## 21R-silicon carbide, uniaxial strain ∥ [11̄00]: -1%
DFT (PBEsol) results
lattice constant a: 3.059 Å
lattice constant c: 52.94 Å
density: 3.238 g/cm³
mean distance to the nearest neighbour: 1.877 Å
shortest distance from Si to its first shell of neighbours: 1.876 Å
longest distance from Si to its first shell of neighbours: 1.893 Å
measured: unstrained SiC (21R, R3m): a = 3.073, c = 52.78 Å; unstrained SiC (phase not stated): density = 3.22 g/cm³ (whisker)

## Mg₅SeTe₄ (space group R3m, No. 160)
MACE-MPA-0 (machine-learned potential) results
lowest optical phonon at the zone centre (negative if imaginary): 25.16 cm⁻¹